First-principles data

- scandium zirconium nitride (Sc2ZrN3) (P-3m1), (10-10) facet, 8.3 Å thin film: r²SCAN DOS near EF (about ±0.2 eV) 0.355 states/eV per atom
- CsNbCl6 (cesium hexachloroniobate(V)) (R-3m), Nb-site Ti (Ti_Nb), site fraction 1/4: r²SCAN+rVV10 ΔE_sub 0.75 eV
- cation-ordered orthorhombic zinc titanium nitride, (010) facet, 13.0 Å thin film: HSE γ_surf 1.72 J/m2
- KHO (P21/c), Rb substituting for K, 1 in 24: PET-OMat-S (machine-learned potential) (remark: doubtful: the cells may differ in a second way, such as a distortion that only some of them made, so their differences needn't come from the stated change) ΔE_sub 0.18 eV
- CuIn2AsTe2 (I-4m2), (100) surface, 4.4 Å film: HSE computed minimum direct band gap 1.163 eV
- hexagonal MnCoGe (P6_3/mmc), Mn-site vanadium, site fraction 1/12: r²SCAN DOS near EF (about ±0.4 eV) 0.486 states/eV per atom, spin polarisation in the vicinity of the Fermi level -9.41 %, total magnetization of the cell 48.29 Bohr magnetons, maximum local spin moment 3.649 Bohr magnetons
- Mg3SSe2 (Cc), Cl substituting for S, 1 in 6: PET-MAD-S 1.6 (machine-learned potential) ΔE_sub 0.29 eV
- scandium bismuth telluride (Sc3BiTe2) (I4/mmm), (110) facet, 5.8 Å thin film: HSEsol work function Φ 3.73 eV
- Ba-Ni-Cu compound BaNiCu2 (R3m), (11-20) facet, 10.4 Å thin film: r²SCAN work function Φ 2.66 eV
- LaCuO3 (R-3c), Pb substituting for Cu, 1 in 8: r²SCAN+SOC DOS near EF (about ±0.4 eV) 0.262 states/eV per atom
- potassium iridium sulfide (KIrS2) (R3m): DD-RSH-CAM computed maximum gap around the Fermi energy 2.685 eV, computed E_gap (HOMO-LUMO) 2.685 eV
- Nb-V-Ir compound Nb4VIr5 (P4/mmm), (110) facet, 4.0 Å thin film: HSE (remark: doubtful: it includes the strain energy of another functional's geometry) γ_surf 2.96 J/m2
- W2Mo2GeSi7 (Cm), neutral missing W atom (v_W) (next to 2 Ge and 8 Si), 36 atoms per supercell, pure elements as reference: vdW-DF3-opt1 (remark: doubtful: it includes the strain energy of another functional's geometry) formation energy 2.72 eV
- CaMgO6 (C2): PBEsol+D3(BJ) (remark: doubtful: it includes the strain energy of another functional's geometry) excess enthalpy over a mechanical mixture of Aea2 CaO3 and Aea2 MgO3 -13.50 meV atom⁻¹
- Ba3STeSe (P2/m): r²SCAN K0 37 GPa
- wolframite-type gallium tantalate, Ta-site Rh (Rh_Ta), site fraction 1/4: PBEsol+SOC total magnetization of the cell 1.973 Bohr magnetons, maximum local spin moment 0.897 Bohr magnetons, max. abs. orbital moment on a single atom 0.043 Bohr magnetons